Calculated properties

A Zn atom (neighbours O at 1.88, 1.89 and 1.95 Å; H at 1.82 Å; nearest metal Ga at 3.09 Å; 1.82 Å from the defect) at interstitial H (charge 0; as H on metal; nearest metals Zn at 1.7 Å, Zn at 1.8 Å, Ga at 3.1 Å, Zn at 3.4 Å and Ga at 3.6 Å) in low-density a-InGaZnO$_4$ model with ρ = 5.53 g·cm⁻³ was studied in HSE06 on r2SCAN geometries (remark: a learned potential made the glass; the structure isn't a minimum in HSE06; the isotropic part lacks core polarization; this form is never the stable one in HSE06), where its isotropic ⁶⁷Zn hyperfine coupling equals -56.0 MHz, its principal ⁶⁷Zn hyperfine value (smallest in size) equals -44.6 MHz, its principal ⁶⁷Zn hyperfine value (middle in size) equals -57.8 MHz and its principal ⁶⁷Zn hyperfine value (largest in size) equals -65.7 MHz.